## hydroxylated rutile SnO2(110), with 4.7 terminal OH and 4.7 bridging OH per nm², reaction O-H* + SnMe(NMe2)3 → O-Sn(NMe2)3* + CH4 (first ligand exchange), 1.29 nm² cell
r²SCAN+rVV10 results
remark: other bonds change too; sensitive to the slab's thickness
zero-point correction to the reaction energy (from the separated reactants to the separated products): -0.03 eV

## β-phase Si3N4(0001), clean and reconstructed, recoil ejection of Si from the surface, kick 25° from the outward normal at a random open azimuth to the Si atom, which has 3 Si-N bonds to the surface and lies 0.66 Å below the highest atom, 1.50 nm² cell at 0 K, one trajectory after a recoil of 19.74 eV, the departing fragment being the kicked atoms with any ligands that hung on them, less any that have broken away
r²SCAN molecular dynamics results
magnetic moment within the departing fragment's atomic spheres (at 44.63 fs): 0.31 μB
magnetic moment within the departing fragment's atomic spheres (at 58.71 fs): 0.06 μB
magnetic moment within the departing fragment's atomic spheres (at 76.83 fs): 0.01 μB
magnetic moment within the departing fragment's atomic spheres (at 93.91 fs): 0.21 μB